Computed values

| Crystal | Space group | Method | Result | experiment |
|---|---|---|---|---|
| calcium europium boride Ca2EuB6 | P6/mmm, no. 191 | r²SCAN | largest atom-resolved magnetic moment 6.58 μB; magnetization 0.73 T; spin polarization ratio at the Fermi energy (absolute value) 43 %; energy change from FM to the most stable non-FM ordering 26 meV per magnetic atom | - |
| AgBeF5 | P4/n | r²SCAN | D_calc 4.25 g/cm3; decomposition energy (negative if stable) 38 meV per atom; cohesive energy 3.70 eV/atom | - |
| PdHf2Te2 | I4/mmm | r2SCAN+rVV10 | D_calc 10.30 g/cm3; cohesive energy 5.23 eV/atom; DOS at the Fermi level 0.60 per eV per atom | - |
| SrMoN2 | P63/mmc | r²SCAN | E_f -0.78 eV/atom | - |
| nickel gold silicide Ni3AuSi6 | R-3m, no. 166 | r²SCAN | total magnetic moment per atom 0.00 μ_B/atom | - |
| KPF6 | Fm-3m, no. 225 | r2SCAN0 | calculated band gap 11.00 eV | - |
| FeO | C2/c | r2SCAN+U | calculated band gap 1.68 eV | - |
| sodium lithium nitride NaLiN2 | P6_3/mmc, no. 194 | r²SCAN | cell volume per atom 11.1 Å³ per atom | - |
| Bi2O2S | Pnnm | PBE | calculated direct gap Eg^dir 1.16 eV | - |
| lithium molybdenum oxide Li2MoO4 | I-4, no. 82 | HSE06 | calculated direct gap Eg^dir 6.03 eV; D_calc 3.05 g/cm3; decomposition energy (negative if stable) 55 meV per atom | Li2MoO4 (R-3): density = 3.03 g/cm³ (single crystal) |
| sodium tantalum chloride NaTaCl6 | P4_2/m, no. 84 | HSE06 | calculated direct gap Eg^dir 3.97 eV | - |
| Rb2AgF | R-3m | r²SCAN | cell volume per atom 31.6 Å³ per atom | - |